Calculated properties

Crystal  Space group  Case  Theory  Remark  Result  measured
monoclinic CsTlTeSe2  C2/m, monoclinic  -  MACE-MPA-0+D3(BJ) (machine-learned potential)  without LO-TO splitting  highest optical phonon frequency at Γ 171 cm-1  -
Ni2Si  P-62m  -  HSE06  doubtful: it includes the strain energy of another functional's geometry  formation energy -0.57 eV atom⁻¹  Ni2Si (δ, orthorhombic, Pnma): formation enthalpy = -33.6 kcal/mol
triclinic nickel phosphide Ni12P5  P-1, triclinic  neutral vacancy on the P sublattice (10-fold site), 34-atom cell  PBEsol  doubtful: the average over energy may be far from the value at the Fermi level itself, and can even change the other way  density of states within about 0.4 eV of the Fermi energy 0.540 states/eV per atom  -
stannite Cu2HgGeS4  I-42m  Mo substituting for Hg, 1 in 4  PBEsol  -  substitution energy 1.03 eV  -